SiO<sub>2</sub> with an underlying Si<sub>3</sub>N<sub>4</sub> layer, Si atom (bonded to 4 N at 1.69 to 1.94 Å; 2.7 Å from the defect's centre; 6.4 Å into the amorphous Si3N4 from the other interface) at an N vacancy (charge +1; 6.2 Å into the amorphous Si3N4 from the interface) in a stack; PBEsol ΔSCF on HSE06 geometries (remark: atoms' shifts narrowly missed their lab check; one small model of the interface; the frozen core made Si's shifts 12% too large in test molecules); core-level shift (CLS) of Si 2p from its mean binding energy inside the pristine (defect-free) amorphous Si<sub>3</sub>N<sub>4</sub>: 1.05 eV; initial-state Si 2p CLS vs. the mean line of the defect-free a-Si<sub>3</sub>N<sub>4</sub> interior: 1.16 eV; ΔBE(Si 2p), final-state component, w.r.t. avg. BE inside defect-free a-Si<sub>3</sub>N<sub>4</sub>: -0.11 eV
HfO<sub>2</sub>/Si(001) interface, Si atom (bonded to 2 O at 1.61 to 1.76 Å and 2 Si at 2.33 to 2.35 Å; 2.4 Å from the defect's centre; 0.5 Å into the Si from the interface) at an O vacancy with added H (charge +3; 0.5 Å into the amorphous HfO2 from the interface) in a stack; HSE06 ΔSCF (remark: atoms' shifts narrowly missed their lab check; one small model of the interface; includes a wider rearrangement of the stack; atoms move off their sites; the passivant doesn't stay bonded at the defect; the frozen core made Si's shifts 12% too large in test molecules); Si 2p BE shift (zero at the mean line inside defect-free Si): 2.10 eV
4H-silicon carbide, Pt at an interstitial site, 4H polytype, charge +2, atom: Si with 3 C at 1.80 to 1.99 Å and 1 Pt at 2.19 Å, 2.2 Å from the defect; r2SCAN ΔSCF (remark: such values missed their lab check; the frozen core may make Si's shifts 10 to 20% too large); Si 2p XPS chemical shift vs. the equivalent site in the defect-free crystal: 1.10 eV; Si 2p BE shift referenced to the mean over Si sites in the pristine host: 1.08 eV; initial-state Si 2p binding-energy shift with respect to the corresponding site in the pristine crystal: 1.37 eV; ΔE<sub>B</sub>(Si 2p) due to final-state effects (vs. the same site in the pristine host): -0.27 eV
SiO<sub>2</sub>/GaN(1-100) interface, Si atom (bonded to 3 O at 1.59 to 1.85 Å and 1 Ga at 2.51 Å; 1.8 Å from the defect's centre; 0.9 Å into the amorphous SiO2 from the interface) at an N vacancy (charge +1; 0.6 Å into the GaN from the interface) in a stack; HSE06 ΔSCF (remark: atoms' shifts narrowly missed their lab check; one small model of the interface; atoms move off their sites; the frozen core made Si's shifts 12% too large in test molecules); defect-induced shift in the Si 2p binding energy of the same atom: 0.81 eV
Si<sub>3</sub>N<sub>4</sub>/GaN (polar faces), Si atom (bonded to 4 N at 1.70 to 1.78 Å; 3.4 Å from the defect's centre; 3.2 Å into the amorphous Si3N4 from the interface at the N face (000-1) of GaN) at an N vacancy (charge +1; 4.0 Å into the amorphous Si3N4 from the interface at the N face (000-1) of GaN) in a stack; HSE06 ΔSCF (remark: atoms' shifts narrowly missed their lab check; one small model of the interface; the frozen core made Si's shifts 12% too large in test molecules); defect-induced shift in the Si 2p binding energy of the same atom: 1.06 eV
(100)-oriented orthorhombic Hf<sub>0.5</sub>Zr<sub>0.5</sub>O<sub>2</sub> on amorphous SiO<sub>2</sub>, Si atom (bonded to 4 O at 1.58 to 1.70 Å; 1.0 Å from the defect's centre; 1.0 Å into the amorphous SiO2 from the interface) at an O vacancy with added 2 H (charge +2; 0.7 Å into the amorphous SiO2 from the interface) in a stack; r2SCAN ΔSCF on HSE06 geometries (remark: atoms' shifts narrowly missed their lab check; one small model of the interface; the alloy is an ordered stand-in; includes a wider rearrangement of the stack; the frozen core made Si's shifts 12% too large in test molecules); defect-induced shift in the Si 2p binding energy of the same atom: 0.69 eV
HfO<sub>2</sub>/SiO<sub>2</sub>/Si<sub>0.75</sub>Ge<sub>0.25</sub>(001) (channel strained to Si), Si atom (bonded to 2 Si at 2.35 to 2.37 Å, 1 Ge at 2.39 Å and 1 Sb at 2.56 Å; bonded to the added Sb; 1.8 Å into the Si0.75Ge0.25 from the Si0.75Ge0.25/SiO2 interface at the channel's upper face) at a Si dangling bond (backed by one Ge, one O and one Si) with Sb in place of the Si (charge 0; 0.3 Å into the Si0.75Ge0.25 from the Si0.75Ge0.25/SiO2 interface at the channel's upper face) in a stack; PBEsol ΔSCF on HSE06 geometries (remark: atoms' shifts narrowly missed their lab check; one small model of the interface; the alloy is an ordered stand-in; the frozen core made Si's shifts 12% too large in test molecules); ΔE<sub>B</sub>(Si 2p) with respect to the mean E<sub>B</sub> inside the Si<sub>0.75</sub>Ge<sub>0.25</sub> without the defect: -0.09 eV; silicon 2p chemical shift excluding final-state screening, referred to the average photoemission line inside the Si<sub>0.75</sub>Ge<sub>0.25</sub> without the defect: -0.12 eV; final-state contribution to the Si 2p binding-energy shift relative to the mean line inside defect-free Si<sub>0.75</sub>Ge<sub>0.25</sub>: 0.03 eV
zincblende indium(III) phosphide, defect pair of Si replacing In and N replacing P, charge +1, atom: Si with 1 N at 1.79 Å and 3 P at 2.34 Å, part of the defect; PBEsol ΔSCF on r2SCAN geometries (remark: such values missed their lab check; one k-point can split like atoms by about 0.3 eV; the frozen core may make Si's shifts 10 to 20% too large); Si 2p XPS chemical shift vs. Si on the In site (q = +1): 0.17 eV
monoclinic zirconium dioxide, defect pair of a missing O atom and Si replacing Zr, charge 0, on the O site with 3 Zr at 2.05 to 2.16 Å, atom: Si with 3 O at 1.69 to 1.80 Å, part of the defect; r2SCAN ΔSCF (remark: such values missed their lab check; the frozen core may make Si's shifts 10 to 20% too large); Si 2p XPS chemical shift vs. Si on the Zr site (q = 0): -1.82 eV; initial-state component of the Si 2p XPS chemical shift, referenced to silicon substituting for zirconium in the 0 charge state: -1.14 eV; final-state relaxation contribution to the Si 2p BE shift (reference: Si on the Zr sublattice at charge 0): -0.68 eV
Hf<sub>0.5</sub>Zr<sub>0.5</sub>O<sub>2</sub>/SiO<sub>2</sub> bilayer on (001) silicon, Si atom (bonded to 3 O at 1.69 to 1.78 Å and 1 Zr at 3.26 Å; 1.3 Å from the defect's centre; 0.7 Å into the amorphous SiO2 from the SiO2/Hf0.5Zr0.5O2 interface nearest the channel's lower face) at an O vacancy (charge 0; 0.1 Å into the amorphous Hf0.5Zr0.5O2 from the SiO2/Hf0.5Zr0.5O2 interface nearest the channel's lower face) in a stack; r2SCAN ΔSCF on HSE06 geometries (remark: atoms' shifts narrowly missed their lab check; one small model of the interface; a final state kept from drawing electrons into an empty level; the frozen core made Si's shifts 12% too large in test molecules); defect-induced shift in the Si 2p binding energy of the same atom: -1.26 eV
coherent Si<sub>0.5</sub>Ge<sub>0.5</sub>/Si(001) heterostructure with Si<sub>0.5</sub>Ge<sub>0.5</sub> strained to the substrate, Si atom (bonded to 2 Si at 2.37 Å and 1 Ge at 2.56 Å; 2.0 Å from the defect's centre; 0.8 Å into the Si from the interface) at a Si vacancy (charge 0; 0.7 Å into the Si0.5Ge0.5 from the interface) in a stack; PBEsol ΔSCF on HSE06 geometries (remark: atoms' shifts narrowly missed their lab check; one small model of the interface; the frozen core made Si's shifts 12% too large in test molecules; includes this model's interface dipole); ΔE<sub>B</sub>(Si 2p) with respect to the mean E<sub>B</sub> inside the Si<sub>0.5</sub>Ge<sub>0.5</sub> without the defect: 0.04 eV; silicon 2p chemical shift excluding final-state screening, referred to the average photoemission line inside the Si<sub>0.5</sub>Ge<sub>0.5</sub> without the defect: 0.41 eV; final-state contribution to the Si 2p binding-energy shift relative to the mean line inside defect-free Si<sub>0.5</sub>Ge<sub>0.5</sub>: -0.37 eV
polar-face SiO<sub>2</sub>/4H-SiC interface model 3, Si atom (bonded to 1 H at 1.81 Å and 3 C at 1.84 to 1.86 Å; bonded to the added H; 5.9 Å into the 4H-SiC from the interface at the Si face (0001) of 4H-SiC) at interstitial H (charge +1; 4.5 Å into the 4H-SiC from the interface at the Si face (0001) of 4H-SiC) in a stack; HSE06 ΔSCF (remark: atoms' shifts narrowly missed their lab check; one small model of the interface; the frozen core made Si's shifts 12% too large in test molecules); Si 2p binding energy minus its average over interior sites of the 4H-SiC without the defect: 1.09 eV
Si<sub>4</sub>O<sub>5</sub>N<sub>2</sub>/Si(001) interface, Si atom (bonded to 3 O at 1.59 to 1.78 Å and 1 Si at 2.32 Å; 1.7 Å from the defect's centre; 0.9 Å into the amorphous Si4O5N2 from the interface) at an N vacancy (charge +1; 1.9 Å into the amorphous Si4O5N2 from the interface) in a stack; r2SCAN ΔSCF on HSE06 geometries (remark: atoms' shifts narrowly missed their lab check; one small model of the interface; atoms move off their sites; the frozen core made Si's shifts 12% too large in test molecules); defect-induced shift in the Si 2p binding energy of the same atom: 1.40 eV
3C-gallium(III) phosphide, defect pair of a missing P atom and Si replacing Ga, charge 0, atom: Si with 3 P at 2.32 to 2.35 Å, part of the defect; r2SCAN ΔSCF (remark: such values missed their lab check; one k-point can split like atoms by about 0.3 eV; the frozen core may make Si's shifts 10 to 20% too large); Si 2p XPS chemical shift vs. Si on the Ga site (q = +1): -1.76 eV; initial-state component of the Si 2p XPS chemical shift, referenced to silicon substituting for gallium in the +1 charge state: -1.72 eV; final-state relaxation contribution to the Si 2p BE shift (reference: Si on the Ga sublattice at charge +1): -0.04 eV
diamond-cubic germanium, defect pair of substitutional Si and substitutional Si, at the measured lattice, charge 0, atom: Si with 1 Si at 2.37 Å and 3 Ge at 2.41 Å, part of the defect; PBEsol ΔSCF on r2SCAN geometries (remark: such values missed their lab check; one k-point can split like atoms by about 0.3 eV; the frozen core may make Si's shifts 10 to 20% too large); Si 2p XPS chemical shift vs. Si on the Ge site (q = 0): -0.01 eV
amorphous Al2O3 on amorphous SiO2, Si atom (bonded to 3 O at 1.62 to 1.63 Å and 1 Si at 2.44 Å; 1.2 Å from the defect's centre; 5.6 Å into the amorphous SiO2 from the interface) at an O vacancy (charge 0; 4.8 Å into the amorphous SiO2 from the interface) in a stack; r2SCAN ΔSCF on HSE06 geometries (remark: atoms' shifts narrowly missed their lab check; one small model of the interface; the frozen core made Si's shifts 12% too large in test molecules); defect-induced shift in the Si 2p binding energy of the same atom: -0.60 eV
m-HfO<sub>2</sub>(001) on a-SiO<sub>2</sub>, Si atom (bonded to 3 O at 1.69 to 1.75 Å and 1 Hf at 2.69 Å; 1.4 Å from the defect's centre; 0.6 Å into the amorphous SiO2 from the interface) at an O vacancy (charge -1; spin moment 1 μB; 0.6 Å into the amorphous SiO2 from the interface) in a stack; PBEsol ΔSCF on HSE06 geometries (remark: atoms' shifts narrowly missed their lab check; one small model of the interface; the mean of any spin-split line; the frozen core made Si's shifts 12% too large in test molecules); defect-induced shift in the Si 2p binding energy of the same atom: -1.53 eV
ZrSiO4 (space group I41/amd), F on O's site next to N on O's site, charge 0, atom: Si with 2 O at 1.61 Å, 1 N at 1.62 Å and 1 F at 1.71 Å, 1.6 Å from the defect; r2SCAN ΔSCF (remark: such values missed their lab check; the frozen core may make Si's shifts 10 to 20% too large); change in silicon 2p binding energy from its perfect-crystal value: -0.06 eV; initial-state Si 2p binding-energy shift with respect to the pristine crystal: 0.08 eV; final-state term of the Si 2p CLS (referenced to the defect-free bulk): -0.14 eV
SiO<sub>2</sub>-capped Si<sub>0.5</sub>Ge<sub>0.5</sub>(001) pseudomorphically strained to silicon, Si atom (bonded to 3 O at 1.62 to 1.65 Å and 1 Si at 2.51 Å; 1.3 Å from the defect's centre; 5.3 Å into the amorphous SiO2 from the interface) at an O vacancy (charge 0; 4.5 Å into the amorphous SiO2 from the interface) in a stack; HSE06 ΔSCF (remark: atoms' shifts narrowly missed their lab check; one small model of the interface; the alloy is an ordered stand-in; the frozen core made Si's shifts 12% too large in test molecules; includes this model's interface dipole); ΔE<sub>B</sub>(Si 2p) with respect to the mean E<sub>B</sub> inside the Si<sub>0.5</sub>Ge<sub>0.5</sub> without the defect: 3.74 eV
Si3N4 on Si(001), Si atom (bonded to 1 H at 1.56 Å and 3 Si at 2.30 to 2.37 Å; bonded to the added H; 2.7 Å into the Si from the interface) at interstitial H (charge +1; 2.2 Å into the Si from the interface) in a stack; r2SCAN ΔSCF on HSE06 geometries (remark: atoms' shifts narrowly missed their lab check; one small model of the interface; the frozen core made Si's shifts 12% too large in test molecules); Si 2p BE shift (zero at the mean line inside defect-free Si): 0.67 eV
SiO<sub>2</sub>-on-Si(001) system compressed by 1.5% along both in-plane axes, Si atom (bonded to 3 Si at 2.34 to 2.37 Å; 2.2 Å from the defect's centre; 3.3 Å into the Si from the interface) at a Si vacancy (charge 0; 2.1 Å into the Si from the interface) in a stack; HSE06 ΔSCF (remark: atoms' shifts narrowly missed their lab check; one small model of the interface; the frozen core made Si's shifts 12% too large in test molecules); defect-induced shift in the Si 2p binding energy of the same atom: -1.04 eV
Al2O3 on 4H-SiC(0001), Si atom (bonded to 1 H at 1.76 Å and 3 C at 1.83 to 1.87 Å; bonded to the added H; 6.1 Å into the 4H-SiC from the interface at the Si face (0001) of 4H-SiC) at interstitial H (charge +1; 4.6 Å into the 4H-SiC from the interface at the Si face (0001) of 4H-SiC) in a stack; PBEsol ΔSCF on HSE06 geometries (remark: atoms' shifts narrowly missed their lab check; one small model of the interface; the frozen core made Si's shifts 12% too large in test molecules); defect-induced shift in the Si 2p binding energy of the same atom: 1.03 eV; Si 2p binding-energy shift excluding final-state screening, vs. the same atom with no defect: 1.09 eV; final-state relaxation contribution to the Si 2p BE shift vs. the same atom with no defect: -0.06 eV
amorphous InGaZnO<sub>4</sub> with an amorphous SiO<sub>2</sub> overlayer, Si atom (bonded to 4 O at 1.59 to 1.65 Å; 2.5 Å from the defect's centre; 2.6 Å into the amorphous SiO2 from the interface) at interstitial O (charge 0; 1.6 Å into the amorphous SiO2 from the interface) in a stack; HSE06 ΔSCF (remark: atoms' shifts narrowly missed their lab check; one small model of the interface; the frozen core made Si's shifts 12% too large in test molecules); defect-induced shift in the Si 2p binding energy of the same atom: -0.30 eV
amorphous SiO<sub>2</sub> film with TaN(001) top and bottom electrodes and 4.0 × 10¹⁴ cm⁻² of extra oxygen, Si atom (bonded to 3 O at 1.63 to 1.65 Å and 1 Si at 2.41 Å; 1.5 Å from the defect's centre; 3.0 Å into the amorphous SiO2 from the electrode's outer plane) at an O vacancy (3.9 Å into the amorphous SiO2 from the electrode's outer plane) in a stack; PBEsol ΔSCF on r2SCAN geometries (remark: atoms' shifts narrowly missed their lab check; one small model of the interface; the shift's zero is unsure by a few tenths of an eV; the frozen core made Si's shifts 12% too large in test molecules); Si 2p binding energy shift with respect to the average in defect-free amorphous SiO<sub>2</sub> at 3–5.5 Å from the metal: -0.95 eV; initial-state contribution to the Si 2p core-level shift relative to the average line 3 to 5.5 Å from the metal in defect-free amorphous SiO<sub>2</sub>: 0.01 eV; final-state relaxation contribution to the Si 2p BE shift relative to the average for atoms 3 to 5.5 Å from the metal in pristine amorphous SiO<sub>2</sub>: -0.96 eV